Simulation summary

Calculations on a surface O atom (bonded to H and 2 Zn; 0.3 Å above the adsorbate-free surface's top heavy atom) beside intact adsorbed PH3 on hydroxylated w-ZnO(0001) with a bridging OH coverage of 5.6 nm⁻² (θ = 0.92 nm⁻²) with r2SCAN+rVV10 (remark: the slab has an unscreened polarization field; a bond of the surface opens) yield an oxygen–hydrogen bond length of 0.96 Å and an oxygen–zinc bond length of 2.11 Å.